First-principles data

## Nb3InN [Cmcm]
r2SCAN results
bulk modulus: 173 GPa

## CsRb3Gd4Te8 [R-3m]
HSE12 results
bulk modulus: 28 GPa

## PuNi3 [Pm-3m]
PBEsol results
bulk modulus: 162 GPa

## LaY4 [Cmmm]
PBEsol results
bulk modulus: 38 GPa

## BaSiV2O8 [P-3m1]
CHGNet 0.3.0 (machine-learned potential) results
bulk modulus: 73 GPa

## Ti2TaMoCu2 [P4mm]
PET-OMat-S (machine-learned potential) results
bulk modulus: 153 GPa

## ZnNi3S4 [P-43m]
MACE-MPA-0 (machine-learned potential) results
bulk modulus: 38 GPa

## antiperovskite tetracobalt nitride
PBEsol results
bulk modulus: 253 GPa

## Fe3Pd5 [P4/mmm]
MEAM (force field) results
bulk modulus: 165 GPa

## V2Ga [Cmcm]
LDA results
bulk modulus: 188 GPa

## FePt12In3 [P4/mmm]
PBEsol results
bulk modulus: 235 GPa

## LaLuNi4Ga2 [P-6m2]
HSE12s results
bulk modulus: 97 GPa